At the HSE06-D3(BJ)//r2SCAN+rVV10 level, a neutral S atom on As's site in clean GaAs(111)B-2×2 (1.66 nm² cell) (remark: r2SCAN+rVV10 missed its lab check; includes a rearrangement of the surface; its electronic state is in doubt) shows a segregation energy E_seg in the third atomic layer relative to the fifth (negative if favourable) of -0.26 eV.